compound  case  theory  remark  result
surface reaction Ta(NH)Cl2(a) → TaNCl2(a) + H(a) on the N termination of ε-TaN(10-11)  -  rev-vdW-DF2  this method missed its lab check; the barrier may be far too high, as the path may not begin at the reactant's lowest pose  transition-state energy relative to the adsorbed reactant 1.03 eV
regular Hf-O bond near the interface of amorphous HfO2 on monolayer WSe2  2.4 Å into the amorphous HfO2 from interface 1, total charge 0, reaction: Hf-O + H2O → Hf-OH + H-O  HSE06+D3(BJ)  one path at one site in one model; not checked against measurements  E_a (forward) 1.03 eV
amorphous InGaZnO4 of low density (5.53 g/cm³)  In atom (bonded to 5 O; to 6 O without the defect; 2.43 Å from the defect) at an O vacancy (charge +2; the missing O was bonded to 3 In and 1 Ga; nearest metals Ga at 2.1 Å, In at 2.4 Å, In at 2.4 Å, In at 2.6 Å and In at 3.1 Å)  LAK on r2SCAN geometries  such values missed their lab check, which had only other elements; a learned potential made the glass  ¹¹⁵In quadrupolar coupling constant C_Q 218 MHz
one bismuth atom on an unsupported, defect-free monolayer of 1H-MoSe2  -  RPBE on r2SCAN+rVV10 geometries  not checked against measurements; assumes that the spin changes freely  activation energy for penetration of the sheet from the site where it lands 6.00 eV